Calculated properties

tetragonal RhIrAl2 [P4/mmm] by DFT-r2SCAN → volumetric mass density 10.89 g/cm^3, energy relative to the most stable decomposition products 0 meV/atom, cohesion energy 6.04 eV per atom, total DOS at the Fermi energy 0.30 per eV per atom
monoclinic Fe8Si3O16 [Cm] by r2SCAN+U → volumetric mass density 4.70 g/cm^3, energy relative to the most stable decomposition products 40 meV/atom
cubic La2MnH6 [Fm-3m] by DFT-r2SCAN → formation enthalpy -0.53 eV per atom
cubic Cs6HgBiF2 [Fm-3m] by DFT-PBEsol → αK_T (PBEsol, 300 K) 1.70 MPa/K